Calculated properties

rev-vdW-DF2 predicts that the surface reaction CoH(PF3)_ads → Co(PF3)_ads + H_ads on CoAl(110), Al/Co termination (remark: the program warned about an electronic state) has a TS Co···H distance (bond cleavage) of 2.36 Å, a ν_imag of the transition state (magnitude, slab frozen) of 486 cm⁻¹, a q_Bader(ads) at the TS of -0.81 e and a change in forward activation energy on including zero-point energy of -0.04 eV.
rev-vdW-DF2 gives the reaction CoHCl* → CoCl* + H* on Co(0001) a TS Co···H distance (bond cleavage) of 2.31 Å, a ν_imag of the transition state (magnitude, slab frozen) of 496 cm⁻¹, a q_Bader(ads) at the TS of -0.45 e and a change in forward activation energy on including zero-point energy of -0.05 eV.
rev-vdW-DF2 gives the reaction CoH(PF3)* → Co(PF3)* + H* on Co/Si-terminated CoSi(100) a TS Co···H distance (bond cleavage) of 2.88 Å, a ν_imag of the transition state (magnitude, slab frozen) of 441 cm⁻¹, a q_Bader(ads) at the TS of -0.55 e and a change in forward activation energy on including zero-point energy of -0.05 eV.